Simulation summary

Calculations on cubic CeO₂(111)/orthorhombic La₃TaO₇(110) with r²SCAN+rVV10 with HSE06 band edges yield a VBM of the film relative to the substrate of -0.823 eV and a CBM of the film relative to the substrate of -2.27 eV.